First-principles data

1. InGaZnO4 in a low-density amorphous state at 5.53 g/cm³, In atom (with a share of the trapped electrons; neighbours O at 2.11, 2.17, 2.21 and 2.54 Å; nearest metal Zn at 2.73 Å; 1.75 Å from the defect) at an O vacancy holding one H (charge -1; as H on metal; the missing O was bonded to 3 In and 1 Ga; nearest metals Zn at 1.4 Å, In at 1.8 Å, In at 2.3 Å, Ga at 3.0 Å and Ga at 3.5 Å): r2SCAN (remark: such values missed their lab check, which had only other elements; a learned potential made the glass; metals trap two of the electrons, and in HSE06 such forms are almost never as stable as charge +1; includes a lasting rearrangement of the glass) ¹¹⁵In quadrupolar coupling constant C_Q -284 MHz, electric field gradient asymmetry parameter 0.32
2. amorphous In-Ga-Zn oxide (In:Ga:Zn = 4:2:3), O atom (neighbours Ga at 1.90 Å (which has 4 O), Ga at 1.99 Å (4 O), In at 2.19 Å (5 O), In at 2.54 Å (5 O); 2.11 Å from the defect) at an O vacancy (charge +2; the missing O was bonded to 3 In; nearest metals In at 2.3 Å, In at 2.4 Å, In at 2.7 Å, Ga at 3.0 Å and Zn at 3.1 Å), 1 eV broadening, energy scale calibrated to ZnO's measured peak: r2SCAN with half a core hole (remark: such values missed their lab check; a learned potential made the glass; includes a lasting rearrangement of the glass) E_onset (O K-edge, σ = 0.25 Mb) 531.64 eV, normalized first moment of the O K-edge XAS spectrum over 528–548 eV 538.86 eV, photon energy of the 1st of 3 absorption maxima at the oxygen K edge 533.9 eV, O K-edge absorption peak energy (2nd of 3 peaks) 538.4 eV, O K-edge XAS peak energy E_peak (3rd of 3) 546.3 eV
3. the reaction SiH3F* → SiH2F* + H* on Co/Si-terminated CoSi(100): RPBE//rev-vdW-DF2 (remark: it probably has a faster way to split) reaction barrier measured from the adsorbed reactant 0.21 eV, TS energy vs. gas-phase reactant -0.42 eV
4. polar orthorhombic (Pca21) HfO2, (111) film at +1% biaxial strain, uniform polarization reversal with oxygen crossing the cation planes, through Pbcm: HSE06 on r2SCAN+rVV10 geometries (remark: not checked against measurements) ferroelectric switching barrier 207.7 meV per formula unit
5. Cl atom transfer from adsorbed Al(CH3)Cl to the Al-terminated Al3Ti(110) surface, leaving Al(CH3)*: rev-vdW-DF2 (remark: this method missed its lab check; the top lies below the separated reactants or products) reaction barrier measured from the adsorbed reactant 0.22 eV
6. the reaction Ir(CH2CHCH2)3* + O* → Ir(CH2CHCH2)2(CH2CCH2)* + OH* on Ir(111): rev-vdW-DF2 (remark: a lower path, on which other bonds change too, may exist) carbon-hydrogen distance in the activated complex (bond being broken) 1.32 Å, H-O bond length in the transition state (forming bond) 1.39 Å, TS imaginary mode frequency with a frozen slab (absolute value) 1174 cm⁻¹, net Bader charge on the adsorbate in the activated complex -0.39 e, change in forward activation energy on including zero-point energy -0.11 eV
7. amorphous 1:3:2 indium-gallium-zinc oxide, O atom (neighbours Ga at 1.83 Å (which has 4 O), Ga at 1.87 Å (4 O), In at 2.30 Å (6 O)), non-defective cell, melt-quench realization 3, spectrum broadened by 1 eV, photon energies calibrated using the experimental ZnO peak: r2SCAN with half a core hole (remark: such values missed their lab check; a learned potential made the glass) E_onset (O K-edge, σ = 0.25 Mb) 532.41 eV, normalized first moment of the O K-edge XAS spectrum over 528–548 eV 538.88 eV, photon energy of the 1st of 3 absorption maxima at the oxygen K edge 534.8 eV, O K-edge absorption peak energy (2nd of 3 peaks) 538.0 eV, O K-edge XAS peak energy E_peak (3rd of 3) 540.5 eV
8. a-In-Ga-O (cation ratio In:Ga = 3:1), In atom (bonded to 4 O and 1 H; to 5 O without the defect; 1.93 Å from the defect) at an O vacancy holding one H (charge -1; as H on metal; the missing O was bonded to 2 In and 1 Ga; nearest metals In at 2.0 Å, In at 2.0 Å, In at 3.4 Å, In at 3.4 Å and In at 3.5 Å): HSE06 on r2SCAN geometries (remark: such values missed their lab check, which had only other elements; a learned potential made the glass; metals trap two of the electrons, and in HSE06 such forms are almost never as stable as charge +1) ¹¹⁵In quadrupolar coupling constant C_Q -118 MHz
9. α-cristobalite SiO2(101) surface with 4.9 OCH3 groups per nm², surface O atom (bonded to C and Si; 0.8 Å below the surface's top heavy atom; one of 4 alike): r2SCAN on r2SCAN+rVV10 geometries atoms-in-molecules (AIM) charge on O in the ground state -1.40 e, final-state Bader charge of O, including the core-hole charge -0.78 e
10. O-vacancy defect near the interface of an amorphous HfO2 film on amorphous Al2O3, 0.9 Å into the amorphous Al2O3 from interface 1, total charge 0, reaction: the O vacancy + H2 → 2 H on its cations: HISS + transition-state theory with a kT/h prefactor (remark: one path at one site in one model; the products have a lower arrangement; not checked against measurements) log10(k_rev/s⁻¹) with zero-point energy correction at 125 °C -5.4, log10(k_rev/s⁻¹) with zero-point energy correction at 400 °C 2.3
11. H2O adsorbate on Rh(211): RPBE//rev-vdW-DF2 (remark: the same calculation in rev-vdW-DF2 missed its lab check on binding energies) harmonic ΔG_ads at 200 °C, 10 Pa 0.80 eV, harmonic ΔG_ads at 300 °C, 10 Pa 1.00 eV, harmonic ΔG_ads at 400 °C, 10 Pa 1.20 eV
12. gaseous ZnEt(NEt2), name: (diethylamido)(ethyl)zinc: ωB97X-D3(BJ) ZPE 5.545 eV